Simulation summary

Compound  System  Theory  Remark  Work function of the uncoated surface [eV]
bare Al(111)  ordered monolayer of the thiol C7H8S (R-SH → RS* + ½ H2, R = benzyl), 4.15 molecules per nm², 2 per cell  optB88-vdW on rev-vdW-DF2 geometries  not checked against measurements; noisy by about 0.05 eV  4.21